The (311) surface plane of NaBaTaReO6 (F-43m) was studied in PBEsol, where its surface energy equals 1.42 J/m². The (01-11) surface of Nb2W6Mn (P-3m1) was studied in r2SCAN, where its surface energy equals 3.27 J/m². The (11-20) surface plane of Fe6CoIrPt (P-3m1) was studied in r2SCAN, where its surface energy equals 2.34 J/m². The (001) surface plane of ordered CuI0.75Br0.25 (Cm) was studied in r2SCAN, where its surface energy equals 0.02 J/m². The (101) surface plane of Zn2RhO4 (Imma) was studied in r2SCAN, where its surface energy equals 1.14 J/m². Within r2SCAN, the (21-34) surface of Na6WO6 (R-3) is found to have a surface energy of 0.72 J/m². The (103) surface plane of PbZr2O2 (I4/mmm) was studied in PBEsol, where its surface energy equals 1.00 J/m². Within r2SCAN, the (211) surface of CdTiN2 (I41/amd) (remark: perhaps lowered by a distortion) is found to have a surface energy of 0.54 J/m². The (101) surface plane of V8ReGe (P2/m) was studied in PBEsol, where its surface energy equals 2.88 J/m². Within r2SCAN, the (02-21) surface plane of LaAl7V6O18 (R-3) (remark: may be polar) is found to have a surface energy of 1.39 J/m². Within r2SCAN, the (112) surface plane of NiPd2Zn (Fm-3m) is found to have a surface energy of 1.53 J/m². The (116) surface plane of AgAs2P (I-42d) was studied in r2SCAN+rVV10, where its surface energy equals 0.56 J/m².